compound & space group & method & magnitude of the Co spin magnetic moment with spin-orbit coupling [μB] \\
\hline
Hf4CoSi & I422 & DFT (r2SCAN) & 1.18 \\